First-principles data

[rev-vdW-DF2] orthorhombic SiGeCl4 (Pmn2_1): ΔH_mix relative to SiCl2 (Pnma) and GeCl2 (Pnma) = 4.912 meV per atom
[PET-OMat-S+D3(BJ) (machine-learned potential)] rhombohedral Al2PAs (R3m) (remark: without LO-TO splitting): top zone-centre optical mode = 425 cm^-1
[DFT (PBEsol)] tetragonal La2MgZnN (P4/mmm), under 1.5 GPa pressure (remark: without LO-TO splitting): top zone-centre optical mode = 560 cm^-1
[optB88-vdW] tetragonal Ba2SSe (P4/mmm): atomic volume = 35.5 Å³/atom
[DFT-LDA] orthorhombic CaMgHf2O6 (Imm2): direction-averaged hole mass m_h (harmonic mean) = 1.066 mₑ
[r2SCAN meta-GGA] trigonal CdBe5S4Te2 (P3m1): lowest optical phonon frequency at Γ (imaginary shown as negative) = 39.35 cm^-1
[HSE06 hybrid DFT] tetragonal Zr2P (P4/nmm): theoretical E_g = 0.00 eV
[DFT-LDA] rhombohedral KPO3 (R3m): formation enthalpy = -2.27 eV per atom [measured: KPO3 (monoclinic, P21/c): formation enthalpy = -1246 kJ/mol]
[HSEsol] rhombohedral Zr2TiS3Se3 (R3): theoretical E_g = 0.90 eV
[HSE06 hybrid DFT] tetragonal BaZnAl3 (I-4m2): theoretical E_g = 0.00 eV
[DFT (PBEsol)] η-AuSn4 (Ccce), +1.6% biaxial strain in the (001) plane, other dimensions held: lowest optical phonon frequency at Γ (imaginary shown as negative) = 31.03 cm^-1
[HSE06 hybrid DFT] rhombohedral Lu2CoNi3 (R-3m): theoretical E_g = 0.00 eV